Computed values

Crystal	Space group	Case	Method	Longitudinal modulus M passed to AMSET [GPa]
MoSc2O6	P321	temperature: 900, bands: hse06, carriers: electrons, doping: 19	strained cells' stresses (r2SCAN+U)	263